Calculated properties

Crystal & Symmetry & System & Theory & Remark & IP [eV] & lab value \\
\hline
In2GeTe (110) surface & I-42d, tetragonal & 9.0 Å film & HISS & - & 5.10 & - \\
CuInO3 (11-20) surface & R3m, rhombohedral & 10.2 Å film & r2SCAN & doubtful: the cells may differ in a second way, such as a distortion that only some of them made, so their differences needn't come from the stated change & 6.09 & - \\
cobaltite (cobalt arsenic sulfide) & - & (010) slab, 5.5 Å film & r2SCAN & - & 5.04 & - \\
Tl2ZrBr6 (001) surface & C2/m, monoclinic & 12.2 Å film & optB88-vdW & - & 6.75 & - \\
NiO2 (nickel dioxide) & - & F substituting for O in a sheet, 1 in 24 & HSE06 & doubtful & 8.57 & - \\
GeTe2 & I-42d & (110) surface, 10.3 Å film & PBEsol & - & 5.06 & - \\
Ce2N2Se (11-20) surface & P-3m1, trigonal & 5.8 Å film & TASK & - & 4.06 & - \\
fergusonite gadolinium niobate (010) surface & - & 11.0 Å film & r2SCAN & - & 7.31 & - \\
In2Ga3As2Sb3 & Imm2 & (100) surface, 4.3 Å film & HISS & - & 5.28 & - \\
NiBi2F8 & - & neutral vacant F site (next to 1 Ni) in a sheet, 33-atom cell & r2SCAN & doubtful & 5.38 & - \\
MgHgS2 & Pmc21 & (110) surface, 10.6 Å film & HSE06 & - & 6.68 & - \\
ZnTe (zinc telluride) & Pmmn, orthorhombic & (100) slab, 8.6 Å film & r2SCAN & - & 5.67 & ZnTe (cubic): ionisation energy 5.76 eV (298 K, photoelectric threshold) \\
ordered Ba0.5Sr0.5ZnSi0.5Sn0.5 (11-20) surface & P3m1, trigonal & 8.9 Å film & r2SCAN & - & 3.41 & - \\
CsBeF3 (001) surface & P212121, orthorhombic & 19.4 Å film & PBEsol & - & 7.18 & - \\
Cs2Se (caesium selenide) & Fdd2, orthorhombic & (010) slab, 4.8 Å film & HISS & - & 3.27 & - \\
Rb2KCoH6 (110) surface & Fm-3m, cubic & 5.9 Å film & HISS & - & 4.77 & - \\
Gd2SCl4 & C2/c & (001) surface, 6.8 Å film & HSE06 & - & 6.14 & - \\
CuIrS2 & C2/m & (100) surface, 11.7 Å film & HSE06 & - & 4.25 & - \\
CdGa2HfO6 (10-10) surface & P-3m1, trigonal & 11.9 Å film & HSEsol & - & 6.55 & - \\
KBr2 (010) surface & C2/m, monoclinic & 4.9 Å film & TASK & - & 6.67 & - \\
Cu2SnBr6 & - & neutral antisite Cu on the Sn sublattice in a sheet, 36-atom cell & HISS & doubtful & 7.08 & - \\
Rb2SiF6 (rubidium fluosilicate) & Fm-3m, cubic & (110) slab, 5.9 Å film & HSE06@PBE & - & 9.79 & - \\
Ca2MnN3 (001) surface & P-1, triclinic & 11.5 Å film & HSE06 & - & 4.04 & - \\
antifluorite dimagnesium carbide (111) surface & - & 15.7 Å film & WC & - & 3.03 & - \\